Simulation summary

1. tetragonal Sr3Sc2O5Te in P4/mmm: SCAN electron band mass 0.47 m₀
2. tetragonal YBiO4 in I41/amd, -0.8% biaxial strain in the (001) plane: r2SCAN meta-GGA electron band mass 0.30 m₀
3. monoclinic PbGe2F6 in C2/m: DFT (PBEsol) electron band mass 0.75 m₀
4. tetragonal Mg2Ti2Ir2InAl in P-4m2, +1% biaxial strain in the (001) plane: r2SCAN meta-GGA (remark: doubtful: two programs disagree under PBEsol) electron band mass 1.77 m₀
5. monoclinic C2H6Zn in P21/c, at 3 GPa: rVV10 electron band mass 1.23 m₀
6. KGaGeO4 in I-4, -3% uniaxial strain along [110], other dimensions held: DFT (PBEsol) electron band mass 0.51 m₀
7. In2Ga3P4Sb in Cm: r2SCAN meta-GGA electron band mass 0.09 m₀
8. CeNF in R-3m, +5.4% shear strain between [1-100] and [0001]: DFT (PBEsol) (remark: doubtful) electron band mass 6.48 m₀
9. LiNbO3-type magnesium titanate, +1.5% uniaxial strain along [1-100]: DFT (PBEsol) (remark: doubtful) electron band mass 1.82 m₀
10. SiCl2F3I in Cmce: HSE06+D3(BJ) electron band mass 1.46 m₀
11. triclinic C5H9NSe3S in P1: PBEsol+D3(BJ) electron band mass 1.19 m₀
12. monoclinic Al2Ga3N3As2 in C2, +3% biaxial strain in the (001) plane, other dimensions held: DFT (PBEsol) electron band mass 0.09 m₀
13. C2H12Ga2N2 in P21/c, at 8 GPa: rVV10 electron band mass 1.22 m₀
14. Ga2SeS, sheet: DFT (PBEsol) (remark: doubtful) electron band mass 0.19 m₀
15. monoclinic HfPtSnS6 in Cm: rev-vdW-DF2 (remark: doubtful) electron band mass 1.19 m₀
16. monoclinic InGeS3 in C2/m, at 1.5 GPa: mBJ electron band mass 0.37 m₀